Si(110)–SiO2 interface, Si atom (bonded to 3 Si at 2.34 to 2.39 Å; 2.1 Å from the defect's centre; 6.7 Å into the Si from the interface) at a Si vacancy (charge -1; spin moment 1 μB; 6.7 Å into the Si from the interface) in a stack; PBEsol ΔSCF on HSE06 geometries (remark: atoms' shifts narrowly missed their lab check; one small model of the interface; the frozen core made Si's shifts 12% too large in test molecules; not converged with the cell's size); initial-state component of the Si 2p CLS vs. the same atom in the defect-free cell -0.64 eV